{"compound": "RhH(PF3)4(ads) → RhH(PF3)3(ads) + PF3(ads) on H-covered Rh(111), initial H coverage 7.6 atoms nm⁻²", "system": "surface cell area 1.57 nm²", "method": "harmonic transition-state theory on RPBE//rev-vdW-DF2", "remark": "may be too fast, as any rise to the separated fragments isn't counted", "log₁₀ of the reaction probability per gas-surface collision at 300 °C, without blocking by the layer": -18.3}
{"compound": "the reaction HCHO* → CH2* + O* on Mo(110) precovered with 6.2 Br per nm²", "system": "1.12 nm² cell", "method": "harmonic transition-state theory on rev-vdW-DF2", "remark": "this method missed its lab check on clean surfaces' barriers; any barrier to entering the layer is left out", "log₁₀ of the reaction probability per gas-surface collision at 300 °C, without blocking by the layer": 0.0}